Computed values

rhombohedral perovskite AlLaO₃, substitutional Mn impurity at the Al site (Mn_Al) by r²SCAN with HSE06 band edges (remark: this method missed its lab check on levels) => ZPL energy for hole capture by the 0 charge state 3.12 eV, reorganisation energy λ for hole capture by a centre of charge 0 1.17 eV, avg. phonon energy (h⁺ capture at q = 0) 75 meV, HR factor S, lower limit (h⁺ capture, charge state 0) 15.6, classical barrier for nonradiative hole capture in charge state 0 0.80 eV, emission linewidth at 300 K for hole capture by the 0 charge state 0.74 eV
zinc-blende ZnS in F-43m, Mo on Zn's site by HSE06 => ZPL energy for hole capture by the 0 charge state 1.97 eV, reorganisation energy λ for hole capture by a centre of charge 0 0.41 eV, avg. phonon energy (h⁺ capture at q = 0) 36 meV, HR factor S, lower limit (h⁺ capture, charge state 0) 11.4, classical barrier for nonradiative hole capture in charge state 0 1.49 eV, peak emission energy E_em for hole capture at charge 0 (if radiative) 1.56 eV
Ge4Se3S in P-1, Ti on Ge's site, an ordered alloy, on the 2i site with 1 S + 2 Se neighbours at a mean 2.53 Å by r²SCAN+rVV10 with HSE06 band edges (remark: this method missed its lab check on levels) => ZPL energy for electron capture by the +1 charge state 0.79 eV